Simulation summary

crystal	symmetry	system	method	remark	result
β-W	-	(1 1 0) surface, 4.4 Å thick layer	HSE06	-	density of electronic states g(E) within roughly 0.2 eV on either side of the Fermi level 0.735 states/eV per atom
ordered In<sub>0.4</sub>Ga<sub>0.2</sub>Al<sub>0.4</sub>Sb	No. 119	(1 0 0) surface, 6.7 Å thick layer	HSE06	-	calculated bandgap energy 0.53 eV
SrMoN<sub>3</sub>	No. 1	As on the N site (site 4 of 6), 1-in-18 replacement	LDA	-	calculated widest DOS gap near the Fermi level E<sub>F</sub> 0.542 eV; calculated E<sub>gap</sub> (HOMO-LUMO) 0.542 eV
ordered LaNiGe<sub>0.5</sub>Si<sub>0.5</sub>	No. 99	-	PBEsol	-	density of electronic states g(E) within roughly 0.4 eV on either side of the Fermi level 0.845 states/eV per atom
Ni2InGa2	P-3m1	(0001) surface, 9.7 Å film	r2SCAN+rVV10	-	workfunction 4.71 eV
Sc5Co4Cu	P4/mmm	-	r2SCAN+rVV10	-	density of electronic states g(E) within roughly 0.2 eV on either side of the Fermi level 0.435 states/eV per atom
EuHg<sub>3</sub>	No. 194	(0001) surface, 10.1 Å thick layer	PBEsol	not the ground state	γ<sub>surf</sub> 0.64 J m-2
PdPtNi<sub>4</sub>B<sub>2</sub>	No. 38	-	r2SCAN	-	mean Pd–neighbor distance (15 nearest neighbors) 2.623 Å
LiVSi<sub>2</sub>O<sub>6</sub> clinopyroxene	No. 15	-	HSE06	-	net magnetization 0.20 μ_B/atom
SrPd<sub>2</sub>Ge<sub>2</sub>	No. 139	-	LDA	doubtful: it includes the strain energy of another functional's geometry	enthalpy of formation -0.74 eV/atom
Zr<sub>8</sub>Cu	No. 139	(1 0 0) surface, 18.9 Å thick layer	PET-OMat-S (machine-learned potential)	-	γ<sub>surf</sub> 1.66 J m-2
Sr<sub>2</sub>Au<sub>2</sub>Al	No. 43	(1 0 0) surface, 5.4 Å thick layer	HSE06	-	density of electronic states g(E) within roughly 0.2 eV on either side of the Fermi level 0.644 states/eV per atom
ScTaGa	No. 129	-	r2SCAN+D3(BJ)-ATM	-	density of electronic states g(E) within roughly 0.2 eV on either side of the Fermi level 0.402 states/eV per atom
CuSn<sub>2</sub>	No. 225	(1 1 1) surface, 11.1 Å thick layer	BEEF-vdW	-	workfunction 4.29 eV
Ba2IrPtGe	P4/nmm	-	PET-MAD-S 1.6 (machine-learned potential)	-	enthalpy of formation -0.75 eV/atom
BaCdAsF	P4/nmm	(100) surface, 13.1 Å film	LDA	-	ionization energy 3.77 eV